First-principles data

amorphous Ta2O5 with 4.7 OH per nm², Cl atom (in Cl3Si; bonded to Si; one of 3 alike) of reacted SiCl4 (split into Cl3Si (on O) and Cl (with no bond to the surface)), coverage 0.79 per nm² by r2SCAN+rVV10 (remark: one small patch, and a learned potential made the glass; the surface is metastable, as it has a lower form; other products may be lower) → bond length d(Cl-Si) 2.03 Å, perpendicular height above the outermost heavy atom of the adsorbate-free substrate -0.7 Å